Simulation summary

## InGa2PSb2 [Imm2], (010) surface, 6.4 Å film
PBE+D3 results
remark: doubtful: it includes the strain energy of another functional's geometry
surface energy γ: 0.7 J/m²

## trigonal C1 N2 Ti2 V1 (11-20) [P3m1, No. 156], 5.9 Å thick
DFT (PBEsol) results
surface energy γ: 3.1 J/m²

## monoclinic K1 Sb1 Se2 (001) [P2/c, No. 13], 6.3 Å thick
DFT (PBEsol) results
remark: doubtful: it includes the strain energy of another functional's geometry
surface energy γ: 0.2 J/m²

## cubic SrF2 [Fm-3m], (111) surface, 6.6 Å film
PET-MAD-S 1.6+D3(BJ) (machine-learned potential) results
surface energy γ: 0.5 J/m²
experiment: surface energy = 0.356 J/m² (single crystal, (111) face, cleavage)

## Sc2TiSiO7 [Cm], (010) surface, 13.1 Å film
DFT (PBE) results
surface energy γ: 1.2 J/m²

## Ru3Pt [Imm2], (100) surface, 5.4 Å film
DFT (r2SCAN) results
surface energy γ: 3.0 J/m²

## ε-dititanium nitride (001) [P42/mnm, No. 136], 4.5 Å thick
DFT (PBE) results
remark: doubtful: it includes the strain energy of another functional's geometry
surface energy γ: 2.6 J/m²

## zinc-blende gallium arsenide (110) [F-43m, No. 216], 10.2 Å thick
DFT (PBE) results
surface energy γ: 0.6 J/m²
experiment: surface energy = 0.86 J/m² (zinc-blende, (110) face)